* elementary step CH4* → CH3* + H* on CH3C-covered Ir(111) with 5.8 preadsorbed CH3C per nm², slab area 1.03 × 10⁻¹⁴ cm² per cell: RPBE//rev-vdW-DF2 (remark: the reactant is unbound in this method, so this means little) intrinsic activation energy of the surface step, from the adsorbed reactant 1.36 eV
* the reaction CH3NHCCH2* → CH2CNHCH2* + H* on Co(0001): RPBE//rev-vdW-DF2 intrinsic activation energy of the surface step, from the adsorbed reactant 1.08 eV
* the reaction CH3CH* → CH2CH* + H* on Ni-terminated δ-Ni2Si(100) (axes b < a < c): optB88-vdW//rev-vdW-DF2 (remark: the same calculation in rev-vdW-DF2 missed its lab check) intrinsic activation energy of the surface step, from the adsorbed reactant 0.43 eV
* the reaction AlCl4* → AlCl3* + Cl* on Al-terminated Al3Ti(110): RPBE//rev-vdW-DF2 intrinsic activation energy of the surface step, from the adsorbed reactant 0.00 eV
* ring-opening step cyclo[C(CHC)CCCHCHCH]* -> CCHCHCHC(C)CHC* on the Ru(10-11) surface: optB88-vdW//rev-vdW-DF2 (remark: the same calculation in rev-vdW-DF2 missed its lab check; the barrier may be far too high, as the path may not begin at the reactant's lowest pose) intrinsic activation energy of the surface step, from the adsorbed reactant 1.09 eV
* reaction cyclo[CCHCHCHCHCH]* → CHCHCHCHCHC* on Si-terminated tetragonal MoSi2(112): RPBE//rev-vdW-DF2 (remark: the surface itself rearranges; a much lower path may exist) intrinsic activation energy of the surface step, from the adsorbed reactant 2.84 eV
* NHN* dissociation to N2* + H* at the (111) surface of nickel: rev-vdW-DF2 (remark: this method missed its lab check) intrinsic activation energy of the surface step, from the adsorbed reactant 0.70 eV
* CH2OH* dissociation to CHOH* + H* at the (110) surface of molybdenum: rev-vdW-DF2 (remark: this method missed its lab check) intrinsic activation energy of the surface step, from the adsorbed reactant 0.62 eV